Simulation summary

Calculations on N on Si's site next to interstitial O in diamond cubic Si in Fd-3m (in its lowest form at each charge) with r2SCAN (remark: one charge would lose its carrier to a band) yield a (+1/0) charge transition level above the VBM of 0.00 eV, a linear pressure coefficient of ε(+1/0) − E_VBM of 48 meV/GPa and a shift per unit pressure of the (+1/0) trap depth measured from the conduction band edge, EC − ET of -65 meV/GPa.
With rev-vdW-DF2, we obtain for a vacancy of B beside a vacancy of N in free-standing monolayer h-BN (remark: an unsure charge correction; such values missed their lab check) a (−1/−2) charge transition level above the VBM of 5.49 eV and a vacuum-referenced (-1/-2) charge transition level of -0.48 eV.
Calculations on bromine atom replacing selenium in a free-standing 1T-ZrSe2 monolayer with HSE06 (remark: a shallow level, mostly set by the cell's size; depends on the cell's size; such values missed their lab check) yield a (+1/0) charge transition level above the VBM of 1.01 eV, a (+1/0) charge transition level below the CBM of 0.20 eV and a vacuum-referenced (+1/0) charge transition level of -5.17 eV.
With HSE06, we obtain for As_Ti in rhombohedral Pb2ZrTiO6 (lead zirconate titanate 50/50) in R3m (remark: the host's gap is unsure; this method missed its lab check) a (+1/−1) charge transition level above the VBM of 2.47 eV and a (+1/−1) charge transition level below the CBM of 1.46 eV.
Calculations on Sb_Dy in cubic dysprosium sesquioxide (on the 8a site with 6 O neighbours at a mean 2.28 Å) with HSE06 (remark: the host's gap may be too narrow; 4f levels left out) yield a (+2/0) charge transition level above the VBM of 3.25 eV, a (+2/0) charge transition level below the CBM of 2.23 eV, a (0/−2) charge transition level above the VBM of 4.69 eV and a (0/−2) charge transition level below the CBM of 0.79 eV.
Calculations on O_N in β-trisilicon tetranitride (in its lowest form at each charge) with DD-r2SCAN (remark: a doubtful state; not checked against measurements) yield a (+1/−1) charge transition level above the VBM of 4.59 eV, a linear pressure coefficient of ε(+1/-1) − E_VBM of 9 meV/GPa and a shift per unit pressure of the (+1/-1) trap depth measured from the conduction band edge, EC − ET of 5 meV/GPa.
With DD-r2SCAN, we obtain for interstitial C in alpha-Al2O3 in R-3c (net spin 0 μB at charge +4 and 1 μB at charge +3, in a metastable form at charge +4) (remark: the same atoms are lower as another defect; an unsure charge correction) a (+4/+3) charge transition level above the VBM of 2.84 eV and a (+4/+3) charge transition level below the CBM of 7.31 eV.
With HSE06, we obtain for N-doped amorphous Ga-Zn-O (one N_O, Ga:Zn = 5:1) (at an O site originally bonded to Ga at 1.82 Å, Ga at 1.84 Å, Ga at 1.95 Å) (remark: a learned potential made the glass; not checked against measurements, and a related check on crystals missed; one site in one model; may include the glass's own relaxation; includes a lasting rearrangement of the glass) a (+1/−1) charge transition level above the VBM of 2.56 eV.
With DD-RSH-CAM, we obtain for In_Ge in orthorhombic germanium(II) selenide (remark: may be too deep; a charge may not be stable; a less sure level; this method missed its lab check) a (+1/0) charge transition level above the VBM of 0.30 eV and a (+1/0) charge transition level below the CBM of 1.00 eV.
Calculations on W_Hf in monoclinic HfZrO4 (hafnium zirconate) in Pc (net spin 2 μB at charge -2 and 1 μB at charge -3) with HISS (remark: one charge is never the lowest (negative U); this method missed its lab check) yield a (−2/−3) charge transition level above the VBM of 5.88 eV and a (−2/−3) charge transition level below the CBM of 0.61 eV.
Calculations on V_Ge–Si_Ge in rutile germanium(IV) oxide (in its lowest form at each charge) with DD-r2SCAN (remark: not checked against measurements) yield a (−2/−3) charge transition level above the VBM of 2.51 eV, a linear pressure coefficient of ε(-2/-3) − E_VBM of 8 meV/GPa and a shift per unit pressure of the (-2/-3) trap depth measured from the conduction band edge, EC − ET of 44 meV/GPa.
Calculations on bismuth atom replacing tin in a free-standing 1T-SnSe2 monolayer with rev-vdW-DF2 (remark: its spin or shape changed in this method; such values missed their lab check) yield a (+2/+1) charge transition level above the VBM of -0.61 eV, a (+2/+1) charge transition level below the CBM of 1.33 eV and a vacuum-referenced (+2/+1) charge transition level of -6.79 eV.
With rev-vdW-DF2, we obtain for Cl on the S sublattice in 2D Janus MoSSe (2H, free-standing monolayer) (remark: such values missed their lab check) a (+1/0) charge transition level above the VBM of 1.13 eV, a (+1/0) charge transition level below the CBM of 0.48 eV, a vacuum-referenced (+1/0) charge transition level of -4.73 eV, a (0/−1) charge transition level above the VBM of 1.83 eV, a (0/−1) charge transition level below the CBM of -0.22 eV and a vacuum-referenced (0/-1) charge transition level of -4.03 eV.
Calculations on B_N in sinoite (disilicon dinitride oxide) with DD-RSH-CAM (remark: the host's gap may be too wide) yield a (+4/+2) charge transition level above the VBM of 1.39 eV, a (+4/+2) charge transition level below the CBM of 6.72 eV, a (+2/0) charge transition level above the VBM of 1.59 eV, a (+2/0) charge transition level below the CBM of 6.52 eV, a (0/−1) charge transition level above the VBM of 4.27 eV and a (0/−1) charge transition level below the CBM of 3.84 eV.
With HSE06, we obtain for La_Ge in zinc-blende GeSi (remark: not converged with the cell's size; less sure for a partly filled d or f shell; a charge may not be stable; not checked against measurements) a (+1/0) charge transition level above the VBM of 0.31 eV, a (+1/0) charge transition level below the CBM of 0.79 eV, a (0/−1) charge transition level above the VBM of 0.42 eV and a (0/−1) charge transition level below the CBM of 0.67 eV.
Measurements on Ga2O3 (β, C2/m) find a defect level below the conduction band of 17.5 meV (for Ge, donor) and a defect level below the conduction band of 30 meV, or 0.03 eV (for Ge, shallow donor, temperature-dependent Hall effect). With HSE06 + a hydrogenic model with r2SCAN's band mass, we obtain for Ge_Ga in alpha-gallium sesquioxide in R-3c (remark: the host's gap may be too narrow; this method missed its lab check) a (+1/0) charge transition level above the VBM of 4.62 eV and a (+1/0) charge transition level below the CBM of 0.02 eV.
With HSE06, we obtain for Ba_Mo in 2H-moly disulfide (remark: a charge may not be stable; the carriers may be the host's own; not converged with the cell's size) a (−1/−2) charge transition level above the VBM of 1.20 eV and a (−1/−2) charge transition level below the CBM of 0.25 eV.
With HISS, we obtain for Fe on In's site in bixbyite In2O3 in Ia-3 (on the In site with 6 O neighbours at a mean 2.18 Å, net spin 3 μB at charge +2 and 4 μB at charge +1, in a metastable form at charge +1) (remark: the host itself traps this carrier about as well; this method missed its lab check) a (+2/+1) charge transition level above the VBM of 0.48 eV and a (+2/+1) charge transition level below the CBM of 3.07 eV.
With HSE06, we obtain for Ti_Be in wurtzite beryllium monoxide (remark: less sure for a partly filled d or f shell; the host's gap may be too narrow; this method missed its lab check) a (−1/−4) charge transition level above the VBM of 9.00 eV and a (−1/−4) charge transition level below the CBM of 0.56 eV.
Calculations on Ta on Zr's site in monoclinic ZrO2 in P21/c (in its lowest form at each charge) with HSE06 (remark: not checked against measurements) yield a (+1/0) charge transition level above the VBM of 4.62 eV, a linear pressure coefficient of ε(+1/0) − E_VBM of 10 meV/GPa and a shift per unit pressure of the (+1/0) trap depth measured from the conduction band edge, EC − ET of -14 meV/GPa.
With dielectric-dependent range-separated hybrid r2SCAN, we obtain for Co on Te's site in free-standing monolayer 2H-MoTe2 (remark: such values missed their lab check) a (+1/0) charge transition level above the VBM of 0.54 eV, a (+1/0) charge transition level below the CBM of 1.36 eV, a vacuum-referenced (+1/0) charge transition level of -4.86 eV, a (0/−1) charge transition level above the VBM of 1.28 eV, a (0/−1) charge transition level below the CBM of 0.62 eV and a vacuum-referenced (0/-1) charge transition level of -4.12 eV.
Calculations on chromium interstitial embedded in the layer of an unsupported 2H-WS2 monolayer with dielectric-dependent range-separated hybrid r2SCAN (remark: the same atoms are lower as another defect; such values missed their lab check) yield a (+1/0) charge transition level above the VBM of 0.62 eV, a (+1/0) charge transition level below the CBM of 2.30 eV, a vacuum-referenced (+1/0) charge transition level of -5.81 eV, a (0/−1) charge transition level above the VBM of 2.23 eV, a (0/−1) charge transition level below the CBM of 0.70 eV and a vacuum-referenced (0/-1) charge transition level of -4.20 eV.
Calculations on an adsorbed chlorine atom on freestanding single-layer arsenene (β phase) with rev-vdW-DF2 (remark: such values missed their lab check) yield a (+1/0) charge transition level above the VBM of 0.24 eV, a (+1/0) charge transition level below the CBM of 1.33 eV, a vacuum-referenced (+1/0) charge transition level of -5.25 eV, a (0/−1) charge transition level above the VBM of 0.71 eV, a (0/−1) charge transition level below the CBM of 0.85 eV and a vacuum-referenced (0/-1) charge transition level of -4.78 eV.
With DD-r2SCAN, we obtain for As on Si's site next to O on C's site in 4H-SiC in P63mc (in its lowest form at each charge) (remark: not checked against measurements) a (+2/+1) charge transition level above the VBM of 0.75 eV, a linear pressure coefficient of ε(+2/+1) − E_VBM of 5 meV/GPa and a shift per unit pressure of the (+2/+1) trap depth measured from the conduction band edge, EC − ET of -2 meV/GPa.
Calculations on Mn_W in 2H-tungsten(IV) selenide in P6_3/mmc with HSE06 (remark: less sure for a partly filled d or f shell; a charge may not be stable; this method missed its lab check) yield a (−1/−2) charge transition level above the VBM of 1.23 eV and a (−1/−2) charge transition level below the CBM of 0.28 eV.
In experiments on Ge (Fd-3m), the defect level above the valence band is 24.81 meV (for Be, acceptor), the defect level above the valence band is 0.024 eV (for Be, acceptor), the defect level above the valence band is 58.02 meV (for Be, singly ionized double acceptor, optical absorption) and the defect level above the valence band is 24.5 meV (for Be, double acceptor, first level). Calculations on Be_Ge in Ge (germanium) with r2SCAN with HSE06 band edges + a hydrogenic model with r2SCAN's band mass (remark: an unsure finite-size correction; spin-orbit coupling matters here, and is left out; this method missed its lab check) yield a (0/−1) charge transition level above the VBM of 0.01 eV, a (0/−1) charge transition level below the CBM of 0.75 eV, a (−1/−2) charge transition level above the VBM of 0.05 eV and a (−1/−2) charge transition level below the CBM of 0.71 eV.
Calculations on antimony ad-atom on a single freestanding sheet of 2H-phase MoSe2 with dielectric-dependent range-separated hybrid r2SCAN (remark: such values missed their lab check) yield a (+1/0) charge transition level above the VBM of 0.72 eV, a (+1/0) charge transition level below the CBM of 1.72 eV, a vacuum-referenced (+1/0) charge transition level of -5.27 eV, a (0/−1) charge transition level above the VBM of 2.28 eV, a (0/−1) charge transition level below the CBM of 0.16 eV and a vacuum-referenced (0/-1) charge transition level of -3.71 eV.
With DD-RSH-CAM, we obtain for Cr on Y's site in YAl3N4 in Cm (an ordered alloy) (remark: less sure for a partly filled d or f shell; a charge may not be stable; this method missed its lab check) a (+2/+1) charge transition level above the VBM of 0.29 eV and a (+2/+1) charge transition level below the CBM of 3.98 eV.
Calculations on Ti_i in cubic AsIn4P3 in P-43m (an ordered alloy) with r2SCAN+rVV10 with HSE06 band edges (remark: a lower state may be missing; less sure for a partly filled d or f shell; a charge may not be stable; an unsure finite-size correction) yield a (+4/+3) charge transition level above the VBM of 0.24 eV and a (+4/+3) charge transition level below the CBM of 0.91 eV.
With HSE06, we obtain for N_Al in AlN (aluminium nitride) (net spin 1 μB at charge -3 and 0 μB at charge -4, in a metastable form at charge -3) (remark: an unsure charge correction) a (−3/−4) charge transition level above the VBM of 5.10 eV and a (−3/−4) charge transition level below the CBM of 0.50 eV.
With dielectric-dependent range-separated hybrid r2SCAN, we obtain for P on S's site in free-standing monolayer 1T-HfS2 (remark: such values missed their lab check) a (+2/+1) charge transition level above the VBM of 0.48 eV, a (+2/+1) charge transition level below the CBM of 2.57 eV, a vacuum-referenced (+2/+1) charge transition level of -7.01 eV, a (+1/−1) charge transition level above the VBM of 1.16 eV, a (+1/−1) charge transition level below the CBM of 1.89 eV and a vacuum-referenced (+1/-1) charge transition level of -6.33 eV.
With dielectric-dependent range-separated hybrid r2SCAN, we obtain for an adatom of Au on free-standing puckered monolayer SnSe (remark: one charge is never the lowest in HSE06 (negative U); such values missed their lab check) a (+1/0) charge transition level above the VBM of 1.32 eV, a (+1/0) charge transition level below the CBM of 0.88 eV, a vacuum-referenced (+1/0) charge transition level of -3.77 eV, a (0/−1) charge transition level above the VBM of 1.15 eV, a (0/−1) charge transition level below the CBM of 1.04 eV and a vacuum-referenced (0/-1) charge transition level of -3.93 eV.